monoclinic HfO2 [P21/c], Y on Hf's site, charge 0, spin 1/2, about C1 symmetry by DD-PBE0 on HSE06 geometries (remark: a lower, rearranged state exists) → total spin population on the Hf atoms -0.04 electrons, total spin population on the O atoms 1.04 electrons, total spin population on the Y atoms -0.01 electrons